{"formula": "Pr7Ni3", "sg": "P63mc", "xc": "r2SCAN meta-GGA", "remark": "4f levels left out", "theoretical bandgap [eV]": 0.00}
{"formula": "monoclinic PbCdRbCs", "sg": "P2_1/m", "xc": "HSE06 hybrid DFT", "theoretical bandgap [eV]": 0.54}
{"formula": "orthorhombic GaHoO3", "sg": "Pnma", "xc": "HSE06 hybrid DFT", "remark": "4f levels left out", "theoretical bandgap [eV]": 5.81}
{"formula": "trigonal OsLaNaO6", "sg": "P312", "xc": "HSE06 hybrid DFT", "theoretical bandgap [eV]": 2.18}
{"formula": "full-Heusler Fe2NbAl", "sg": "Fm-3m", "xc": "HSE06 hybrid DFT", "theoretical bandgap [eV]": 1.18}
{"formula": "tetragonal CdRu4Sc5", "sg": "P4/mmm", "xc": "r2SCAN meta-GGA", "theoretical bandgap [eV]": 0.00}
{"formula": "orthorhombic PuPbO4", "sg": "Pbcm", "xc": "HSE06 hybrid DFT", "theoretical bandgap [eV]": 1.89}
{"formula": "triclinic CeRb4O4", "sg": "P-1", "xc": "HSE06 hybrid DFT", "theoretical bandgap [eV]": 3.36}
{"formula": "Ti12CuSn3", "sg": "Pmmm", "xc": "r2SCAN meta-GGA", "theoretical bandgap [eV]": 0.00}
{"formula": "monoclinic Ti2Ca3Si4O14", "sg": "C2/c", "xc": "HSE06 hybrid DFT", "theoretical bandgap [eV]": 2.57}
{"formula": "trigonal SbTeCl", "sg": "P3m1", "xc": "HSE06 hybrid DFT", "theoretical bandgap [eV]": 1.53}
{"formula": "tetragonal CdCsSb", "sg": "P4/nmm", "xc": "HSE06 hybrid DFT", "theoretical bandgap [eV]": 0.00}
{"formula": "tetragonal Zn2Zr3Hf", "sg": "P4/mmm", "xc": "r2SCAN meta-GGA", "theoretical bandgap [eV]": 0.00}
{"formula": "Ca2NiO3Br", "sg": "P4/nmm", "xc": "HSE06 hybrid DFT", "theoretical bandgap [eV]": 0.00}
{"formula": "nabimusaite (KCa12Si4O26S2F)", "xc": "HSE06 hybrid DFT", "theoretical bandgap [eV]": 6.01}
{"formula": "C5H3N3OS", "sg": "C2/c", "xc": "HSE06 hybrid DFT", "theoretical bandgap [eV]": 3.32}